formula	space group	case	functional	remark	result
Na2Ta2SeS3	P3m1	-	HSE06	-	calculated minimum direct band gap 1.690 eV; directional harmonic mean hole mass ⟨1/mh*⟩⁻¹ 0.562 m₀
Al2Ni3PdHf2	P-4m2	Fe substitutional on Ni (site 2 of 3), 1 out of 12	HSE06	-	substitution energy 1.36 eV
In2Pt4LaCa	P-6m2	Ag substitutional on Pt (next to 3 Ca, 3 In, 1 La and 4 Pt), 1 out of 16	vdW-DF3-opt2	doubtful	substitution energy 0.86 eV
Mg5Zn	P4/mmm	(110) surface, 11.2 Å film	LDA	-	electron work function 3.84 eV
Fr2AsP2	Fmmm	neutral Fr-site vacancy (8-fold site), 30-atom simulation cell, with respect to the elemental phases	PBEsol	-	E_f 1.68 eV
Al3Co2Fe	P4/mmm	(101) surface, 5.4 Å thick	r2SCAN	-	net magnetic moment μ 0.81 Bohr magnetons per atom
chalcopyrite silver aluminium telluride	-	Pt substitutional on Ag, 1 out of 8	r2SCAN	-	total spin magnetic moment of the cell 1 μ_B; highest spin magnetic moment among all atomic sites 0.416 μ_B
In5Ir2Ba	Immm	(100) surface, 10.9 Å thick	r2SCAN+SOC	-	electron work function 3.86 eV
Zn2AuBaSi	I4mm	In substitutional on Zn, 1 out of 10	r2SCAN	-	lattice constant a 4.440 Å; unit-cell parameter c 11.06 Å; doped-site bond distance d_avg, averaged over the 4 nearest neighbours 2.741 Å; relative change in volume per atom 1.855 %
CoNi5Cu4	P4/mmm	(110) surface, 7.0 Å film	PBEsol	-	net magnetic moment μ 0.42 Bohr magnetons per atom
Al2GaIn3As2P4	Cm	-	SCAN+rVV10	-	electron band mass 0.11 m₀
Ir8Ru	I4/mmm	-	PBEsol	without LO-TO splitting	highest phonon wavenumber at q = 0 (without LO–TO splitting) 214 cm⁻¹
GaPd14Cr	P4/mmm	neutral Cr-on-Pd antisite defect (site 2 of 5), 32-atom simulation cell, with respect to the elemental phases	HSE06	doubtful: it includes the strain energy of another functional's geometry	E_f -0.75 eV
titanium trisulfide (TiS3)	Cmcm	two-dimensional structure, 1L nanosheet	revTPSS	doubtful: the gap is so narrow that the bands may be inverted	directional harmonic mean hole mass ⟨1/mh*⟩⁻¹ 0.464 m₀
V7W6	R-3m	(10-11) surface, 8.4 Å film	PBEsol	-	electron work function 4.37 eV
Ta2ZrK3O9	P-3m1	neutral O-site vacancy (next to 2 Ta), 30-atom simulation cell, with respect to the elemental phases	mBEEF	doubtful: it includes the strain energy of another functional's geometry	E_f -0.09 eV
AlGaTi4N2	P-6m2	(11-20) surface, 7.4 Å thick	HSE06	-	near-Fermi-level density of states (DOS, window half-width ≈ 0.2 eV) 0.391 states/eV per atom
VCs3O2S2	Imm2	-	PBEsol	-	ΔEf -1.71 eV atom⁻¹
Cu7Co	P21/m	-	PBEsol	-	minimum optical phonon frequency ω_min at the Γ point (imaginary modes negative) 45.24 cm⁻¹
ZnCuIrSr	R3m	(11-20) surface, 8.6 Å thick	PBEsol	-	E_surf 1.19 J m-2
Ga6Ir4Y	I-42m	(001) surface, 4.6 Å thick	LDA	doubtful: it includes the strain energy of another functional's geometry	E_surf 2.00 J m-2
NiPt	-	(001) film, about 8 Å thick, with Fe for the outermost Ni	HSE06	-	net magnetic moment μ 1.25 Bohr magnetons per atom
RhCoLa6C8	P-1	-	WC	-	near-Fermi-level density of states (DOS, window half-width ≈ 0.4 eV) 0.345 states/eV per atom
SnGa4Sb2Se	I-42m	S substitutional on Sb, 1 out of 8	r2SCAN	doubtful	substitution energy -0.02 eV